First-principles data

Q: What does PW91 give for a 2D slab of MoTe$_2$ (both in-plane lattice constants changed by +6%)?
A: The ΔE vs. the undeformed cell is 74.43 meV atom⁻¹ and the average in-plane stress (tensile positive) is 4.929 N/m.

Q: What does MACE-MPA-0 (machine-learned potential) give for hexagonal close-packed Cd (biaxially strained by +1% in the (0001) plane)?
A: The ΔE vs. the undeformed cell is 0.758 meV atom⁻¹ and the mean biaxial stress (tension positive) is 0.438 GPa.

Q: What does PET-OMat-S+D3(BJ) (machine-learned potential) give for rhombohedral AlInSc$_2$N$_4$ in R$\bar{3}$m, No. 166 (biaxially strained by -1.2% in the (0001) plane)?
A: The ΔE vs. the undeformed cell is 4.686 meV atom⁻¹ and the mean biaxial stress (tension positive) is -5.962 GPa.

Task: estimate the PBE result for tetragonal NbZrN$_2$ in P4/mmm, No. 123 (biaxially strained by +2.4% in the (001) plane) (remark: doubtful).
Answer: ΔE vs. the undeformed cell 22.89 meV atom⁻¹

Q: What does MACE-MPA-0 (machine-learned potential) give for rhombohedral FeRuBi$_2$O$_6$ in R3, No. 146 (biaxially strained by +1.6% in the (0001) plane)?
A: The ΔE vs. the undeformed cell is -1.098 meV atom⁻¹ and the mean biaxial stress (tension positive) is 1.484 GPa.

Task: estimate the PBE result for orthorhombic NiFeB$_2$ in Pmn2$_1$, No. 31 (sheared by +4.5% between the [001] and [010] axes).
Answer: ΔE vs. the undeformed cell 6.435 meV atom⁻¹ and shear stress 5.762 GPa

Q: What does PBEsol give for Co4GeSi3 in R3 (-1.5% biaxial strain in the (0001) plane)?
A: The ΔE vs. the undeformed cell is 6.512 meV atom⁻¹ and the mean biaxial stress (tension positive) is -6.472 GPa.

Task: estimate the PET-MAD-S 1.6 (machine-learned potential) result for hexagonal ZnSe (biaxially strained by +1% in the (0001) plane).
Answer: ΔE vs. the undeformed cell 1.723 meV atom⁻¹ and mean biaxial stress (tension positive) 1.197 GPa

Task: estimate the MACE-MPA-0 (machine-learned potential) result for a 2D slab of WS$_2$ (uniaxial Δa/a$_0$ = +1% at fixed transverse dimensions, with a the shortest lattice vector).
Answer: ΔE vs. the undeformed cell 1.294 meV atom⁻¹ and uniaxial membrane stress (negative in compression) 1.395 N/m

Task: estimate the BLYP result for cubic CdCsCl$_3$ (biaxially strained by +1.5% in the (001) plane).
Answer: ΔE vs. the undeformed cell 2.074 meV atom⁻¹ and mean biaxial stress (tension positive) 0.672 GPa

Q: What does PET-OMat-S (machine-learned potential) give for zinc-blende GaBi in F-43m (-0.8% uniaxial strain along [001])?
A: The ΔE vs. the undeformed cell is 0.130 meV atom⁻¹ and the uniaxial stress (tension positive) is -0.209 GPa.

Task: estimate the PET-MAD-S 1.6 (machine-learned potential) result for tetragonal Ru$_2$NbMo in I4/mmm, No. 139 (sheared by +1.8% between the [001] and [110] axes).
Answer: ΔE vs. the undeformed cell 0.656 meV atom⁻¹ and shear stress 0.708 GPa